First-principles data

Crystal, System, Theory, Remark, Transition level above valence band of In0.5Ga0.5As (-1/-3) [eV], Transition level above valence band of In0.5Ga0.5As (-2/-3) [eV]
vacant As site near the interface of Al2O3 with As-terminated In0.5Ga0.5As(001), "9.7 Å into the In0.5Ga0.5As from interface 1, the upper As-terminated (001) face of In0.5Ga0.5As against Al2O3, at a site bonded to 2 Ga + 2 In", HISS, one site in one model; one charge is only metastable; the defect moves or rebonds away from this site; not converged with the cell's size; the same calculation in HSE06 missed its lab check, 1.23, 1.04